First-principles data

Calculations on Ga3B2NP4 in R3m, rhombohedral with PBEsol+D3(BJ) (remark: doubtful: it includes the strain energy of another functional's geometry) yield an E_form of -0.20 eV per atom.
With r2SCAN, we obtain for Zr2NbIn in P4/mmm, tetragonal (remark: doubtful) an intraband plasma frequency ωp (E ∥ c) of 2.899 eV and a ρλ along the c-axis of 24.32 10⁻¹⁶ Ω m².